Simulation summary

mBEEF gives the point defect V_S^{0} (next to 3 Co and 1 Mg) in MgZnCo4S8 (space group F-43m) (28-atom cell, from the pure elements) (remark: doubtful: it includes the strain energy of another functional's geometry) a formation energy of 2.6 eV.
DFT-r2SCAN predicts that the point defect V_Ni^{0} in BaCa2LaNi (space group P4/mmm) (30-atom cell, from the pure elements) has a formation energy of 0.4 eV.
rev-vdW-DF2 predicts that a neutral Ba vacancy (12-fold site) in Ba3Nb2S7 (space group I4/mmm) (24-atom cell, from the pure elements) (remark: doubtful: it includes the strain energy of another functional's geometry) has a formation energy of 5.7 eV.
mBEEF predicts that the point defect W_i^{0} in AgBiW2O8 (silver bismuth tungstate) (space group C2/m) (24-atom cell, from the pure elements) (remark: doubtful: it includes the strain energy of another functional's geometry) has a formation energy of 4.9 eV.
DFT-HSE06 predicts that a neutral Hf vacancy in La2HfO5 (space group Cmcm) (48-atom cell, from the pure elements) (remark: doubtful: it includes the strain energy of another functional's geometry) has a formation energy of 18.0 eV.
DFT-HSE06 predicts that a neutral N vacancy (site 6 of 6) in Ga2AlN3 (space group Pm) (24-atom cell, from the pure elements) (remark: doubtful: it includes the strain energy of another functional's geometry) has a formation energy of 3.9 eV.
PET-OMat-S (machine-learned potential) predicts that the point defect Ti_Zn^{0} in ordered Hf0.5Ti0.5Zn (space group P4/mmm) (32-atom cell, from the pure elements) has a formation energy of 0.6 eV.
r2SCAN+SOC predicts that the point defect C_i^{0} in LaZnSi (space group P63/mmc) (36-atom cell, from the pure elements) (remark: doubtful: it includes the strain energy of another functional's geometry) has a formation energy of 1.2 eV.
DFT-r2SCAN predicts that a neutral B interstitial in TiNiSi4 (space group C2/m) (36-atom cell, from the pure elements) has a formation energy of 0.5 eV.
DFT-r2SCAN predicts that the point defect V_Co^{0} (next to 2 Co, 4 Fe, 4 Mn and 2 Ni) in Mn2Fe3Co2Ni3 (space group Pm) (30-atom cell, from the pure elements) (remark: doubtful: it includes the strain energy of another functional's geometry) has a formation energy of 1.0 eV.
r2SCAN+SOC predicts that the point defect Al_In^{0} (site 1 of 3) in In3Ga3AlSb7 (space group P1) (28-atom cell, from the pure elements) (remark: doubtful: it includes the strain energy of another functional's geometry) has a formation energy of 0.0 eV.
PET-OMat-S (machine-learned potential) gives the point defect S_i^{0} in Ti2S3 (titanium(III) sulfide) (space group P-31c) (40-atom cell, Ti-rich) a formation energy of 4.4 eV.